Calculations on monoclinic IrPSb (P21/c, #14) with HSE06 hybrid DFT yield a calculated bandgap energy of 1.5 eV.
With r2SCAN+D3(BJ), we obtain for In2Te2ClBr (Cm) an E_form of -0.8 eV per atom.
With DFT-LDA, we obtain for orthorhombic ordered Ga0.8Al0.2P0.6Sb0.4 (Imm2, #44) a reciprocal of the direction-averaged inverse hole effective mass of 0.132 m_e.
Calculations on cubic Ba2BiO6Ta (Fm-3m, #225) with HSE06 hybrid DFT yield a lattice parameter a of 8.592 Å, a mass per unit volume of 7.965 g/cm^3 and an average distance from each atom to its closest neighbor of 2.228 Å.
Calculations on orthorhombic Au5CaSi2 (Immm, #71) with HSE06 hybrid DFT yield a volume per atom of 19 Å³ per atom.
Calculations on orthorhombic BaMn2N3 (Cmcm, #63) with PBEsol+DMFT yield a largest persistent d-electron local moment in the paramagnet of 0.517 Bohr magnetons, a largest equal-time local magnetic moment of any d shell of 1.998 Bohr magnetons and a quasiparticle mass enhancement of 1.556.
Calculations on trigonal Al2GaSb3 (P3m1, #156) with r2SCAN0 yield a calculated bandgap energy of 1.9 eV.
With r2SCAN meta-GGA, we obtain for monoclinic BiPt16Zr (C2/m, #12) a frequency of the lowest Γ-point optical mode (negative values denote imaginary frequencies) of 64.53 cm^-1.